Simulation summary

When the C_Ge defect (next to 2 Si and 2 Sn) in Sn₃Ge₂Si₇ [Pm, no. 6] (1 in 4) is calculated with r2SCAN, the energy of substitution is 1.64 eV.
When In substituting for Ag in Ba2AgZn4Ge3 [P-4m2] (1 in 4) is calculated with PBEsol, the energy of substitution is -0.26 eV.
We ran PBEsol on the Ag_Ni defect in SrNi₂Ge [P6₃/mmc, no. 194] (1 in 16) and found that its energy of substitution is 0.70 eV.
When the Cu_Ge defect (next to 4 Ge, 1 Nb, 5 Si and 4 Ti) in Ti₃NbGe₅Si₃ [P2, no. 3] (1 in 15) is calculated with optB86b-vdW (remark: doubtful: it includes the strain energy of another functional's geometry), the energy of substitution is 0.83 eV.
We ran r2SCAN on C substituting for O (site 5 of 7) in Ba2Ti13O22 [Cmce] (1 in 44) and found that its energy of substitution is 4.84 eV.
We ran LDA on Na substituting for Co in delafossite PtCoO2 (1 in 7) (remark: doubtful: it includes the strain energy of another functional's geometry) and found that its energy of substitution is 0.30 eV.
We ran r2SCAN on S substituting for N in Ti3GeN2 [P63/mmc] (1 in 16) and found that its energy of substitution is 2.61 eV.
We ran LDA on the Sb_Si defect in V₃Mo₃Si₂ [R32, no. 155] (1 in 8) (remark: doubtful: it includes the strain energy of another functional's geometry) and found that its energy of substitution is 1.58 eV.
When the Hg_Ga defect in Mg₃Ru₃Ga₂B [P31m, no. 157] (1 in 6) is calculated with r2SCAN+SOC (remark: doubtful: it includes the strain energy of another functional's geometry), the energy of substitution is 1.01 eV.
When the Lu_In defect in chalcopyrite AgInTe₂ (1 in 8) is calculated with PBEsol, the energy of substitution is -1.50 eV.
We ran HSE06 on the Rh_Si defect (site 1 of 2) in β-B₃Si (1 in 8) and found that its energy of substitution is 1.13 eV.
We ran HSE06 on the In_Sn defect in SnGe₁₁ [Cm, no. 8] (1 in 4) (remark: doubtful: it includes the strain energy of another functional's geometry) and found that its energy of substitution is 0.55 eV.
We ran PBEsol on Pb substituting for Cd in cinnabar-type CdTe [P3121] (1 in 12) and found that its energy of substitution is 0.29 eV.
We ran r2SCAN+rVV10 on the Mo_Ta defect in Y₂TaNbO₈ [Cm, no. 8] (1 in 4) and found that its energy of substitution is 4.11 eV.
We ran MS-PBEl on the Mo_Hf defect in ScHfP₂ [I4₁/amd, no. 141] (1 in 8) (remark: doubtful: it includes the strain energy of another functional's geometry) and found that its energy of substitution is 2.92 eV.
We ran r2SCAN on the Pd_Nb defect in Nb₂AlC MAX phase [P6₃/mmc, no. 194] (1 in 16) and found that its energy of substitution is 2.13 eV.
We ran optB88-vdW on the Ti_Sb defect in SnSb₂Te₄ [R3̄m, no. 166] (1 in 8) (remark: doubtful: it includes the strain energy of another functional's geometry) and found that its energy of substitution is -0.98 eV.
We ran rev-vdW-DF2 on the Pt_Ga defect in Nb₂GaC MAX phase (1 in 8) (remark: doubtful: it includes the strain energy of another functional's geometry) and found that its energy of substitution is 0.04 eV.
We ran r2SCAN on the Cd_Al defect (site 1 of 3) in Sr₂MgIn₃Al₄ [P4̄m2, no. 115] (1 in 16) and found that its energy of substitution is -0.26 eV.
We ran r2SCAN+D4 on the As_S defect (site 1 of 3) in hexagonal Ga₂S₃ (1 in 18) (remark: doubtful: it includes the strain energy of another functional's geometry) and found that its energy of substitution is 2.06 eV.
We ran r2SCAN on the As_O defect in NiTiO₃ [R3c, no. 161] (1 in 24) (remark: not the ground state) and found that its energy of substitution is 7.11 eV.
When Te substituting for I in Ag3SI [R3] (1 in 9) is calculated with r2SCAN, the energy of substitution is 1.16 eV.
We ran HSE06 on the Mg_In defect in Y₂ScInN₄ [C2/m, no. 12] (1 in 4) and found that its energy of substitution is -0.23 eV.
We ran r2SCAN+SOC on the Br_Te defect (site 2 of 4) in Cd₄ZnSTe₄ [Cm, no. 8] (1 in 12) (remark: doubtful: it includes the strain energy of another functional's geometry) and found that its energy of substitution is 0.50 eV.